DFT results

| crystal | theory | remark | d_min(Fe–N) in charge state +1 [angstrom] | Bader charge of the Fe atom in charge state +1 [e] | net magnetic moment from spin at q = 0 [μ_B] | d_min(Fe–N) in charge state 0 [angstrom] | Bader charge of the Fe atom in charge state 0 [e] | net magnetic moment from spin at q = -1 [μ_B] |
|---|---|---|---|---|---|---|---|---|
| freestanding monolayer h-BN with Fe substituted at the B site | HSE06 | such sites, shapes and spins missed their lab check | 1.73 | 1.40 | 5 | 1.83 | 1.53 | 4 |